| Formula | Method | Remark | Formation energy (against CH4(g), SiH4(g), HCl(g) and H2(g)) [eV] |
|---|---|---|---|
| SiClCH3 adsorbed on Ru(0001) | optB88-vdW//rev-vdW-DF2 | the same calculation in rev-vdW-DF2 missed its lab check | -2.49 |